Calculated properties

BaSrY2S5 (space group P21/m) was studied in DFT-r2SCAN, where its ΔHf equals -2.40 eV per atom.
Within DFT-r2SCAN, Nb2FeNiLaCa2SrO12 (space group Cc) is found to have a ΔHf of -2.88 eV per atom.
Cr5B2 (space group C2/c) was studied in DFT-r2SCAN, where its ΔHf equals -0.02 eV per atom.
Si2Se3 (space group P1) was studied in r²SCAN+rVV10, where its ΔHf equals -0.43 eV per atom.
Within r²SCAN+U, FeSbO3 (space group Cmc21) is found to have a ΔHf of -1.52 eV per atom.
Within DFT-r2SCAN, Ag2GeO3 (silver metagermanate) (space group Cmc21) is found to have a ΔHf of -0.92 eV per atom.
Within r²SCAN+rVV10, Bi6BaRb (space group Fm-3m) is found to have a ΔHf of -0.33 eV per atom.
IrNiMnScY (space group P2/c) (non-spin-polarized) was studied in DFT-r2SCAN, where its ΔHf equals -0.32 eV per atom.
TiNb3Te6 (space group P6322) was studied in DFT-r2SCAN, where its ΔHf equals -0.63 eV per atom.
Within DFT-r2SCAN, Bi2GeSe5 (space group P21/c) is found to have a ΔHf of -0.39 eV per atom.
Within DFT-r2SCAN, Li8RhS6 (space group R-3) is found to have a ΔHf of -1.18 eV per atom.
Within r²SCAN+rVV10, VScAsSe2 (space group P21/m) is found to have a ΔHf of -1.11 eV per atom.
Within r²SCAN+rVV10, MoSiO5 (space group Cc) is found to have a ΔHf of -2.46 eV per atom.
Nd2Zr3N3 (space group P4/n) was studied in DFT-r2SCAN, where its ΔHf equals -1.38 eV per atom.
Mn4MgGe3 (space group Cmmm) was studied in DFT-r2SCAN, where its ΔHf equals -0.12 eV per atom.
VMg5O6 (space group P-3m1) was studied in r²SCAN+U, where its ΔHf equals -2.90 eV per atom.